Crystal & Case & Functional & Remark & Built-in potential at zero displacement field (top minus bottom electron barrier) [V] \\
\hline
ferroelectric o-phase (Pca21) Hf0.5Zr0.5O2 (001) layer between two grounded Mo (110) contacts & 8 cation planes thick, ordered alloy, bcc Mo strained to fit the film, abrupt single-domain model, polarization counted from cubic fluorite, with W in place of the metal of the electrode's first plane at its top interface & PBEsol on r2SCAN+rVV10 geometries & not checked against measurements; such voltages were far off in lab checks, mostly with the wrong sign & 0.16 \\
short-circuited RuO2(100)/Hf0.5Zr0.5O2(001)/RuO2(100) capacitor with a polar Pca2_1 film and O-terminated electrodes & 8 cation planes thick, ordered alloy, rutile RuO2 strained to fit the film, abrupt single-domain model, polarization counted from cubic fluorite, with 1 O added for each outermost cation at its top interface & PBEsol on r2SCAN+rVV10 geometries & not checked against measurements; carriers spilled into the film in r2SCAN+rVV10, so barriers and fields reflect a pinned band edge, not the interface; sensitive to spin; such voltages were far off in lab checks, mostly with the wrong sign & 1.60 \\
ferroelectric orthorhombic (Pca2_1) Hf0.5Zr0.5O2(111) sandwiched between short-circuited Pt(111) electrodes & 6 cation planes thick, ordered alloy, fcc Pt strained to fit the film, abrupt single-domain model, polarization counted from cubic fluorite, with La in place of all the outermost cations and 1/2 O removed for each outermost cation at its top interface & r2SCAN+rVV10 & not checked against measurements; an electrode reconstructed; such voltages were far off in lab checks, mostly with the wrong sign & 0.86 \\
ferroelectric orthorhombic (Pca2_1) Hf0.5Zr0.5O2(111) sandwiched between short-circuited Ir(111) electrodes & 6 cation planes thick, ordered alloy, fcc Ir strained to fit the film, abrupt single-domain model, polarization counted from cubic fluorite, with 1 O added for each outermost cation at its top interface & LDA on r2SCAN+rVV10 geometries & not checked against measurements; such voltages were far off in lab checks, mostly with the wrong sign & 0.81 \\
shorted capacitor of wurtzite Al0.67Sc0.33N (0001) on Pt(111) and under Hf-ended HfN(111) & 8 cation planes thick, ordered alloy with zigzag chains of the rarer cation, fcc Pt and rock-salt HfN strained to fit the film, abrupt single-domain model & r2SCAN+rVV10 & not checked against measurements; such voltages were far off in lab checks, mostly with the wrong sign & -1.33 \\
a shorted capacitor of wurtzite Al0.67Sc0.33N (0001) between Pt(111) electrodes & 8 cation planes thick, ordered alloy with zigzag chains of the rarer cation, fcc Pt strained to fit the film, single domain, with In in place of all the outermost cations at its top interface & r2SCAN+rVV10 & not checked against measurements; a band edge is near the Fermi level in r2SCAN+rVV10, so carriers may spill into the film; an interface reacted; such voltages were far off in lab checks, mostly with the wrong sign & 0.88 \\
ferroelectric o-phase (Pca21) Hf0.5Zr0.5O2 (001) layer between two grounded W (110) contacts & 8 cation planes thick, ordered alloy, bcc W strained to fit the film, abrupt single-domain model, polarization counted from cubic fluorite, with Nb in place of the metal of the electrode's first plane at its top interface & TASK on r2SCAN+rVV10 geometries & not checked against measurements; such voltages were far off in lab checks, mostly with the wrong sign & -0.59 \\